Crystal & Symmetry & Case & Method & Result \\
\hline
BiAsO3 & P2_1/c, #14 & - & DD-RSH-CAM with spin-orbit coupling & computed smallest vertical gap relative to the band gap Eg, both from DD-RSH-CAM 0.02 eV \\
Cs5Ta2Nb3O10F10 & I4/m & - & r2SCAN & modulus of rigidity 30 GPa; Young's modulus (Y) 78 GPa \\
CaThV2O8 & I-4m2 & - & r2SCAN+U & bulk modulus 122 GPa \\
Cu2Be5SiO8 & P2/m & temperature: 300, grain: 20 & Boltzmann equation in r2SCAN+U & orientation-averaged phonon thermal conductivity at T = 300 K from r²SCAN+U Boltzmann transport calculations 13.02 W/(m K); lowest directional κL at 300 K (r2SCAN+U, phonon BTE) 10.93 W/(m K); ratio of κph along the most conductive direction to that along the least conductive (300 K, Boltzmann equation, r²SCAN+U) 1.30; mean relative phonon linewidth at 300 K (BTE, r2SCAN+U) 3.71 %; off-diagonal share of the phonon thermal conductivity at 300 K in an r2SCAN+U BTE calculation 6.64 %; orientationally averaged lattice contribution to the thermal conductivity for a crystallite size of 20 nm at 300 K (DFT+U, r2SCAN functional) 6.1 W/(m K) \\